- C5H10N2Se2 (C2/c): r²SCAN+D3(BJ) orientationally averaged effective hole mass (harmonic average) 2.539 m_0